DFT results

Crystal, Symmetry, Functional, Remark, Formation energy per atom [eV per atom]
Ge3C, Cm, GGA-PBE, doubtful: it includes the strain energy of another functional's geometry, 0.6